Computed values

C$_{10}$H$_{12}$Cl$_2$CuO$_6$ (C2/c) by r2SCAN+rVV10 shifted to the HSE06 gap => n$_∞$ 1.83, optical permittivity ε$_{opt}$ 3.35, real part of the complex refractive index at 589 nm 1.98, long-wavelength refractive-index anisotropy 0.566, 589 nm birefringence 0.739, direct-transition absorption onset at α = 1 × 10⁴ cm⁻¹ 2.19 eV
Pd$_2$CuKF$_8$ (P$\bar{1}$) by r2SCAN shifted to the HSE06 gap => n$_∞$ 1.98, optical permittivity ε$_{opt}$ 3.93, long-wavelength refractive-index anisotropy 0.342, 589 nm birefringence 1.903, direct-transition absorption onset at α = 1 × 10⁴ cm⁻¹ 1.96 eV, computed absorption onset energy minus bandgap 0.03 eV
Na2PbF4 (Fd-3m) by r2SCAN shifted to the HSE06 gap with spin–orbit coupling => n$_∞$ 1.60, optical permittivity ε$_{opt}$ 2.55, real part of the complex refractive index at 589 nm 1.63, Abbe no. 25, direct-transition absorption onset at α = 1 × 10⁴ cm⁻¹ 5.09 eV, computed absorption onset energy minus bandgap 0.04 eV
C$_{10}$H$_6$N$_2$S$_3$ (P2$_1$) by r2SCAN+rVV10 shifted to the HSE06 gap => n$_∞$ 2.06, optical permittivity ε$_{opt}$ 4.24, real part of the complex refractive index at 589 nm 2.22, long-wavelength refractive-index anisotropy 0.646, 589 nm birefringence 0.851, Abbe no. 6.6
C$_{30}$H$_{26}$CuN$_4$O$_4$ (P$\bar{1}$) by r2SCAN+rVV10 shifted to the HSE06 gap => n$_∞$ 1.74, optical permittivity ε$_{opt}$ 3.04, real part of the complex refractive index at 589 nm 1.78, long-wavelength refractive-index anisotropy 0.250, 589 nm birefringence 0.277, Abbe no. 28
Rb$_2$Pt(H$_2$O$_2$)(CN)$_4$ (C2/c) by r2SCAN shifted to the HSE06 gap => n$_∞$ 1.77, optical permittivity ε$_{opt}$ 3.12, real part of the complex refractive index at 589 nm 1.90, long-wavelength refractive-index anisotropy 0.019, 589 nm birefringence 0.264, direct-transition absorption onset at α = 1 × 10⁴ cm⁻¹ 2.59 eV
SrGa2Se2S2 (Cccm) by r2SCAN+rVV10 shifted to the HSE06 gap => n$_∞$ 2.32, optical permittivity ε$_{opt}$ 5.37, real part of the complex refractive index at 589 nm 2.42, long-wavelength refractive-index anisotropy 0.221, 589 nm birefringence 0.260, Abbe no. 17
ZrCaO$_3$ (P4/mbm) by r2SCAN shifted to the HSE06 gap => n$_∞$ 1.99, optical permittivity ε$_{opt}$ 3.94, real part of the complex refractive index at 589 nm 2.02, long-wavelength refractive-index anisotropy 0.017, 589 nm birefringence 0.016, Abbe no. 37 [observed: ZrCaO3 (orthorhombic perovskite, Pnma): refractive index 2.06 (at 589 nm, greatest principal value)]